According to binary-encounter-Bethe (BEB) theory on Hartree-Fock orbitals with an ωB97M-V threshold, gaseous Mo(MeCp) (name: (methylcyclopentadienyl)molybdenum) (remark: not checked against measurements; Hartree-Fock's electronic state may differ from DFT's) has a total ionisation cross section σ_ion for 50 eV electrons of 18.4 Å², a total ionisation cross section σ_ion for 70 eV electrons of 19.1 Å², a total ionisation cross section σ_ion for 100 eV electrons of 18.4 Å², a total ionisation cross section σ_ion for 200 eV electrons of 14.4 Å², a total ionisation cross section σ_ion for 500 eV electrons of 8.40 Å² and a total ionisation cross section σ_ion for 1000 eV electrons of 5.08 Å².